DFT results

Compound, Symmetry, System, Method, Remark, Result
N_O in amorphous In-Ga-Zn-O (In:Ga:Zn = 2:3:1), -, at an O site with original bond lengths of 1.81 and 1.87 Å (Ga–O) and 2.25 Å (In–O), HSE06, "a learned potential made the glass; not checked against measurements, and a related check on crystals missed; a single hole may be bound too weakly; one site in one model", (0/+) CTL below the CBM 0.63 eV; (0/+) CTL above the VBM 1.96 eV
hydroxylated w-ZnO(0001) with a bridging OH density of 5.6 nm⁻², -, "gain peak (mostly the O-H stretch of OH bonded to Zn) in the infrared difference spectrum (after less before, reacting groups only, field normal to the surface, 20 cm-1 line width) of the step O-H* + HfCl4 → O-HfCl3* + HCl, A_cell = 1.1 nm²", r2SCAN+rVV10, such values missed their lab check in r2SCAN+rVV10; the slab has an unscreened polarization field; the product may have lower forms, harmonic frequency ω 3814 1/cm
amorphous indium gallium zinc oxide with an atomic ratio of In:Ga:Zn = 2:1:3, -, "Ga atom (bonded to 4 O; 3.68 Å from the defect) at interstitial H (charge +1; as a hydroxyl; nearest metals In at 2.5 Å, In at 2.7 Å, In at 2.8 Å, Zn at 2.9 Å and Zn at 3.1 Å)", LAK on r2SCAN geometries, "such values missed their lab check; a learned potential made the glass; the sign means little, as η is near 1", ⁷¹Ga quadrupolar coupling constant C_Q 11.8 MHz
CoSi, P213, "free-standing 0.62 nm thick (110) film, 12 atomic layers, both faces Si-terminated and cut 0.58 Å above the next Co/Si layer, with 3.7 N atoms/nm² adsorbed in an ordered layer on the top face, 300 K, current along [001]", r2SCAN, "not checked against measurements; magnetic here, unlike the bulk, perhaps spuriously; functionals differ widely on its moments; the adsorbed layer is unstable against desorbing as molecules", "ballistic conductance per unit width 1.29 G₀/nm; ballistic conductance per unit cross-sectional area 0.161 ×10¹⁵ S/m²; conductance per unit cross section relative to bulk in the ballistic limit 2.46; relative conductivity σ/σ_bulk (constant-τ approximation, same τ for both) 3.26; percentage of ballistic conductance carried by majority-spin electrons 94 %; fraction of the adsorbate-free film's ballistic conductance along the same lattice direction 0.732"
amorphous indium gallium zinc oxide with an atomic ratio of In:Ga:Zn = 1:1:4, -, "Ga atom (bonded to 5 O; 3.30 Å from the defect) at interstitial H (charge -1; as a hydroxyl; nearest metals Zn at 2.3 Å, Zn at 2.5 Å, Zn at 2.5 Å, Zn at 2.6 Å and Zn at 2.9 Å)", HSE06 on r2SCAN geometries, "such values missed their lab check; a learned potential made the glass; metals trap two of the electrons, and in HSE06 such forms are almost never as stable as charge +1; includes a lasting rearrangement of the glass", ⁷¹Ga quadrupolar coupling constant C_Q 18.3 MHz
monoclinic gallium oxide, -, "complex formed by oxygen-site chlorine and gallium-site lithium (ClO–LiGa), charge 0, spin 1/2, on the Ga site with 4 O at a mean 1.84 Å and the O site with 3 Ga at a mean 1.91 Å, about C1 symmetry, nucleus: Li with 3 O at 1.78 to 1.88 Å and 1 Cl at 2.27 Å, part of the defect, 1.88 Å from the atom with the most spin", DD-PBE0 on HSE06 geometries, -, ⁷Li Fermi contact coupling A_iso -3.66 MHz; dipolar HFCC A_dip of ⁷Li (A∥ = A_iso + 2A_dip) 3.01 MHz; site spin magnetisation (Voronoi-cell integration) -0.005 electrons
clean Rh(111) surface, -, "band of the Rh-Si stretch of Si bonded to three C and Rh (mixed with the skeletal bend at Si bonded to three C and Rh; one mode per cell) at the reacting site after the step SiMe3(NMe2) → SiMe3* + NMe2*, A_cell = 1.0 nm²", rev-vdW-DF2, such values missed their lab check in r2SCAN+rVV10; the product may have lower forms, harmonic frequency ω 299 1/cm
reaction Al(CH3)3Br* → Al(CH3)3* + Br* on Al-terminated D023-ZrAl3(110), -, -, rev-vdW-DF2, this method puts whole depositions too far uphill, ΔE of reaction with adsorbates at infinite separation -0.73 eV
GaAl7N8, No. 8, "gallium-site vanadium, ordered alloy", r2SCAN with HSE06 band edges, less sure for a partly filled d or f shell; the host's gap may be too narrow; this method missed its lab check, (+/2+) CTL above the VBM 1.70 eV; (+/2+) CTL below the CBM 3.53 eV; (0/+) CTL above the VBM 2.56 eV; (0/+) CTL below the CBM 2.67 eV; (-/0) CTL above the VBM 4.76 eV; (-/0) CTL below the CBM 0.47 eV
polar orthorhombic (Pca21) Hf0.5Zr0.5O2 with Mg on 6.25% of the cation sites and compensating vacancies on 3.12% of the O sites, -, "(111) film at -2% biaxial strain, one quasi-random Hf15Zr15Mg2O62 cell, single domain, axis 1 the long one and 3 along the polarization as counted from fluorite", r2SCAN, not checked against measurements, e33 -1.08 C/m2; e31 -0.62 C/m2; e32 -1.25 C/m2; e15 -0.04 C/m2; e24 0.74 C/m2
otherwise Cl-covered Ge(001)-2×1, -, "band of the umbrella of SiH3 bonded to Ge (one mode per cell) at the reacting site after the step SiH4(g) → SiH3* + H* (at the two atoms of one dimer (bare Ge and bare Ge)), 2.6 nm² cell", rev-vdW-DF2, the product may have lower forms, harmonic frequency ω 801 1/cm
β-Si3N4(0001) with 6.0 NH2 and 6.0 NH per nm², -, "band of the antisymmetric Ru-C stretch of C bonded to O and Ru (mixed with the skeletal bend at C bonded to three C and Ru; one mode per cell) at the reacting site after the step Ru(dmbd)(CO)3 → Ru(dmbd)(CO)2* + CO (dmbd = 2,3-dimethylbutadiene), 1.5 nm² cell", PBEsol, the product may have lower forms, bond length averaged over the stretching bonds 1.862 Å